Computed values

Compound & Space group & System & Theory & Result \\
\hline
InAl5P2As4 & P1 & - & PBEsol & lattice constant a 4.013 Å; lattice constant b 8.030 Å; lattice constant c 8.971 Å; density 3.703 g/cm³; mean distance to the nearest neighbour 2.424 Å; mean distance from As to its 4 nearest neighbours 2.477 Å \\
RaBe2P2 & I4/mmm & (100) surface, 11.3 Å film & r²SCAN & surface energy 0.77 J/m² \\
La$_{2}$Se$_{3}$ & P2$_{1}$/m & (100) face, 8.2 Å thick & r²SCAN & electron affinity 3.63 eV \\
Zn4S3Se & Cm & neutral Se vacancy (site 1 of 2), 32-atom cell & HSE06 & theoretical widest gap near the Fermi level 2.382 eV; theoretical gap between filled and empty levels 2.382 eV \\
CdHgIn$_{8}$Sb$_{8}$Se$_{2}$ & Cm & - & PET-OMat-S (machine-learned potential) & bulk modulus 39 GPa \\
Ta3Co6AsP5 & C2/m & close pair & r²SCAN & density of states within about 0.4 eV of the Fermi level 0.556 states/eV per atom; interaction energy of the pair (negative for attraction) -0.028 eV \\
La$_{3}$Pd$_{2}$Si$_{2}$N$_{3}$ & I4/mmm & (100) face, 7.7 Å thick & HSE06 & theoretical band gap 0.00 eV \\
Co$_{3}$PtPd & R3m & - & PBEsol & net moment 1.18 μB per atom \\
Sc$_{4}$BiSe$_{3}$ & Fmmm & - & r²SCAN & density of states within about 0.4 eV of the Fermi level 0.583 states/eV per atom \\
Hf$_{2}$SiGeO$_{8}$ & I$\bar{4}$m2 & - & SevenNet-0 (machine-learned potential) & shear modulus (Hill average) 89.43 GPa; Young's modulus (Hill average) 234.3 GPa; elastic constant C11 365.7 GPa; elastic constant C12 84.06 GPa; elastic constant C13 133.9 GPa; elastic constant C33 434.6 GPa \\
ordered Zr$_{0.5}$Ti$_{0.5}$Te$_{2}$ & P2/m & neutral antisite tellurium on the titanium sublattice (Te$_{\mathrm{Ti}}$), 24-atom supercell, referenced to the pure elements & r2SCAN+D3(BJ)-ATM & defect formation energy 3.27 eV \\
CoGe2 & - & (100) film, about 7 Å thick & LDA & work function 4.75 eV \\